DFT results

HfO2: monoclinic HfO2 with 1 C, 1 F and 3 H added, and 1 O removed, structure 1c6602 by r²SCAN -> energy relative to the initial configuration -4.90 eV
AlN: AlN with 2 O added and 3 N removed, in charge state +2, structure 5a78e9 by PBEsol -> energy relative to the initial configuration -1.01 eV
MoS2: monolayer MoS2 with 2 O and 2 H added, and 2 S removed, structure 5e2f5c by PBEsol -> energy relative to the initial configuration -2.21 eV
Ru: the Ru(0001) surface with 3 N and 2 H added, structure 706f58 by r²SCAN -> energy relative to the initial configuration -1.45 eV